Calculated properties

When Nb2SrKO6F (space group No. 71) is calculated with r2SCAN meta-GGA, the vibrational Helmholtz free energy at 50 K is 59 meV per atom, the vibrational Helmholtz free energy at 100 K is 57 meV per atom, the vibrational Helmholtz free energy at 200 K is 45 meV per atom, the vibrational Helmholtz free energy at 298 K is 25 meV per atom, the vibrational Helmholtz free energy at 600 K is -74 meV per atom and the vibrational Helmholtz free energy at 1000 K is -261 meV per atom. When AuK2CsO2 (space group No. 62) is calculated with r2SCAN meta-GGA, the vibrational Helmholtz free energy at 50 K is 31 meV per atom, the vibrational Helmholtz free energy at 100 K is 25 meV per atom, the vibrational Helmholtz free energy at 200 K is 0.0 meV per atom, the vibrational Helmholtz free energy at 298 K is -34 meV per atom, the vibrational Helmholtz free energy at 600 K is -184 meV per atom and the vibrational Helmholtz free energy at 1000 K is -440 meV per atom.